[r²SCAN] V₂MoCr in R3̄m, rhombohedral: zz component of the V electric-field-gradient tensor in its principal axis system = 0.18 ×10²¹ V/m², asymmetry parameter η of the V EFG tensor = 0.00, magnitude of the V quadrupole coupling constant = 0.228 MHz, highest nuclear quadrupole resonance frequency of vanadium = 0.049 MHz, zz component of the Mo electric-field-gradient tensor in its principal axis system = -2.65 ×10²¹ V/m², asymmetry parameter η of the Mo EFG tensor = 0.00
[r²SCAN] titanium monoselenide in Pnma, orthorhombic: zz component of the Ti electric-field-gradient tensor in its principal axis system = -0.93 ×10²¹ V/m², asymmetry parameter η of the Ti EFG tensor = 0.31, magnitude of the Ti quadrupole coupling constant = 5.57 MHz, highest nuclear quadrupole resonance frequency of titanium = 1.18 MHz, zz component of the Se electric-field-gradient tensor in its principal axis system = 2.43 ×10²¹ V/m², asymmetry parameter η of the Se EFG tensor = 0.26
[r²SCAN] YInTeO₆ in P312, trigonal: zz component of the Te electric-field-gradient tensor in its principal axis system = 1.97 ×10²¹ V/m², asymmetry parameter η of the Te EFG tensor = 0.00, zz component of the O electric-field-gradient tensor in its principal axis system = 10.4 ×10²¹ V/m², asymmetry parameter η of the O EFG tensor = 0.75, magnitude of the O quadrupole coupling constant = 6.45 MHz, highest nuclear quadrupole resonance frequency of oxygen = 1.78 MHz
[r²SCAN] Hf₂TiPd₄As₄ in Pm, monoclinic: zz component of the Ti electric-field-gradient tensor in its principal axis system = 2.58 ×10²¹ V/m², asymmetry parameter η of the Ti EFG tensor = 0.80, magnitude of the Ti quadrupole coupling constant = 15.4 MHz, highest nuclear quadrupole resonance frequency of titanium = 3.08 MHz
[r2SCAN+rVV10] bobierrite (Mg₃(PO₄)₂·8H₂O): zz component of the P electric-field-gradient tensor in its principal axis system = 1.00 ×10²¹ V/m², asymmetry parameter η of the P EFG tensor = 0.56
[r2SCAN+rVV10] Y₈GeTe₄S₃ in R3̄m, rhombohedral: zz component of the S electric-field-gradient tensor in its principal axis system = 0.75 ×10²¹ V/m², asymmetry parameter η of the S EFG tensor = 0.45, magnitude of the S quadrupole coupling constant = 1.25 MHz, highest nuclear quadrupole resonance frequency of sulfur = 0.647 MHz
[r²SCAN] AcGa2BO6 in C2/c: zz component of the Ga electric-field-gradient tensor in its principal axis system = 8.69 ×10²¹ V/m², asymmetry parameter η of the Ga EFG tensor = 0.33, magnitude of the Ga quadrupole coupling constant = 35.9 MHz, highest nuclear quadrupole resonance frequency of gallium = 18.3 MHz, zz component of the Ac electric-field-gradient tensor in its principal axis system = 47.7 ×10²¹ V/m², asymmetry parameter η of the Ac EFG tensor = 0.98
[r²SCAN] Ba₃Pd₂In₃ in Cmcm, orthorhombic: zz component of the Pd electric-field-gradient tensor in its principal axis system = -7.33 ×10²¹ V/m², asymmetry parameter η of the Pd EFG tensor = 0.64, magnitude of the Pd quadrupole coupling constant = 117 MHz, highest nuclear quadrupole resonance frequency of palladium = 32.8 MHz
[r2SCAN+rVV10] C₈H₁₆O₆S₄Sn in C2/c, monoclinic: zz component of the Sn electric-field-gradient tensor in its principal axis system = 15.6 ×10²¹ V/m², asymmetry parameter η of the Sn EFG tensor = 0.78
[r²SCAN] SrAl₂Sb₂O₇ in R32, rhombohedral: zz component of the Sr electric-field-gradient tensor in its principal axis system = -2.74 ×10²¹ V/m², asymmetry parameter η of the Sr EFG tensor = 0.00, magnitude of the Sr quadrupole coupling constant = 20.2 MHz, highest nuclear quadrupole resonance frequency of strontium = 3.37 MHz, zz component of the Al electric-field-gradient tensor in its principal axis system = -0.46 ×10²¹ V/m², asymmetry parameter η of the Al EFG tensor = 0.00
[r²SCAN] RbMnScS₃ in Cmcm, orthorhombic: zz component of the Rb electric-field-gradient tensor in its principal axis system = 3.76 ×10²¹ V/m², asymmetry parameter η of the Rb EFG tensor = 0.34, magnitude of the Rb quadrupole coupling constant = 12.1 MHz, highest nuclear quadrupole resonance frequency of rubidium = 6.18 MHz, zz component of the Mn electric-field-gradient tensor in its principal axis system = -3.31 ×10²¹ V/m², asymmetry parameter η of the Mn EFG tensor = 0.24
[r²SCAN] Y2CoGa in P21/m: zz component of the Co electric-field-gradient tensor in its principal axis system = -6.77 ×10²¹ V/m², asymmetry parameter η of the Co EFG tensor = 0.09, magnitude of the Co quadrupole coupling constant = 68.8 MHz, highest nuclear quadrupole resonance frequency of cobalt = 14.7 MHz, zz component of the Ga electric-field-gradient tensor in its principal axis system = 4.50 ×10²¹ V/m², asymmetry parameter η of the Ga EFG tensor = 0.49
[r2SCAN+rVV10] C18H4N2O4 in P21/c: zz component of the N electric-field-gradient tensor in its principal axis system = -8.16 ×10²¹ V/m², asymmetry parameter η of the N EFG tensor = 0.07, magnitude of the N quadrupole coupling constant = 4.03 MHz, highest nuclear quadrupole resonance frequency of nitrogen = 3.10 MHz
[r²SCAN] Ba₂Zn₃InGe₄ in P4̄m2, tetragonal: zz component of the Ba electric-field-gradient tensor in its principal axis system = 3.45 ×10²¹ V/m², asymmetry parameter η of the Ba EFG tensor = 0.49, magnitude of the Ba quadrupole coupling constant = 19.7 MHz, highest nuclear quadrupole resonance frequency of barium = 10.2 MHz, zz component of the In electric-field-gradient tensor in its principal axis system = -5.87 ×10²¹ V/m², asymmetry parameter η of the In EFG tensor = 0.00
[r²SCAN] CaAgGe₂ in P2₁/m, monoclinic: zz component of the Ca electric-field-gradient tensor in its principal axis system = 0.43 ×10²¹ V/m², asymmetry parameter η of the Ca EFG tensor = 0.02, magnitude of the Ca quadrupole coupling constant = 0.421 MHz, highest nuclear quadrupole resonance frequency of calcium = 0.090 MHz, zz component of the Ag electric-field-gradient tensor in its principal axis system = -1.82 ×10²¹ V/m², asymmetry parameter η of the Ag EFG tensor = 0.73
[r2SCAN+U] CsCeF4 in Pnma: zz component of the Cs electric-field-gradient tensor in its principal axis system = 8.60 ×10²¹ V/m², asymmetry parameter η of the Cs EFG tensor = 0.95, magnitude of the Cs quadrupole coupling constant = 0.714 MHz, highest nuclear quadrupole resonance frequency of cesium = 0.138 MHz